DFT results

2H-stannic sulfide in P-3m1, no. 164, under biaxial strain of -2.4% in the (0001) plane | SevenNet-0+D3(BJ) (machine-learned potential) | strain-induced change in total energy 11.51 meV/atom | ⟨σ∥⟩ (tension positive) -3.550 GPa
Na3TaNb2O9 in P-3m1, no. 164, under biaxial strain of +3% in the (0001) plane | PBE | strain-induced change in total energy 20.05 meV/atom | ⟨σ∥⟩ (tension positive) 8.536 GPa
NaCuO in I4/mmm, +3% uniaxial strain along [100], other dimensions held | PBE | strain-induced change in total energy 3.174 meV/atom | longitudinal stress in uniaxial tension (+) or compression (−) 2.293 GPa
NbP in I41md, -1% biaxial strain in the (001) plane | r2SCAN | strain-induced change in total energy 4.056 meV/atom | ⟨σ∥⟩ (tension positive) -3.865 GPa
pyrite-type CdS2 in Pa-3, +1% uniaxial strain along [111] | PBEsol | strain-induced change in total energy 0.415 meV/atom | longitudinal stress in uniaxial tension (+) or compression (−) 0.695 GPa
BaB6 in Pm-3m, -3.6% biaxial strain in the (110) plane, other dimensions held | PBE+D3(BJ) | strain-induced change in total energy 37.35 meV/atom | ⟨σ∥⟩ (tension positive) -16.41 GPa
ordered Hf0.5Ti0.5SeTe, freestanding sheet, uniaxially strained by +1.5% along a shortest lattice vector, transverse dimensions unchanged | SevenNet-l3i5 (machine-learned potential) | strain-induced change in total energy 1.211 meV/atom | σ2D (uniaxial, tensile positive) 0.614 N/m
Sr2TiMnO6 in P4/mmm, no. 123, uniaxial [110] strain of +2.4%, laterally clamped | PET-OMat-S (machine-learned potential) (remark: not the ground state) | strain-induced change in total energy 5.725 meV/atom | longitudinal stress in uniaxial tension (+) or compression (−) 6.175 GPa
Ba2SrTi3O9 in Cmmm, +1% biaxial strain in the (001) plane | r2SCAN | strain-induced change in total energy 2.472 meV/atom | ⟨σ∥⟩ (tension positive) 3.422 GPa
ordered W0.5Mo0.5SSe in P-6m2, no. 187, uniaxial [1-100] strain of +1%, laterally clamped | r2SCAN+D3(BJ) | strain-induced change in total energy 1.193 meV/atom | longitudinal stress in uniaxial tension (+) or compression (−) 2.132 GPa
Li2NiW2O8 in P-1, no. 2, under biaxial strain of -1% in the (010) plane | MACE-MPA-0 (machine-learned potential) | strain-induced change in total energy 1.394 meV/atom | ⟨σ∥⟩ (tension positive) -2.026 GPa
ordered W0.5Mo0.5 in Cmmm, no. 65, under biaxial strain of -2% in the (100) plane | vdW-DF-cx (remark: doubtful: it includes the strain energy of another functional's geometry) | strain-induced change in total energy 24.52 meV/atom